Compound, Symmetry, System, Method, Calculated band gap with SOC (negative for band overlap) [eV]
MgIn2S4, Fd-3m, "temperature: 600, doping: 19", r2SCAN's bands with HSE06's correction to the gap (with spin-orbit coupling), 2.74
KSnSb, P63mc, "temperature: 600, doping: 19", r2SCAN's bands with HSE06's correction to the gap (with spin-orbit coupling), 0.66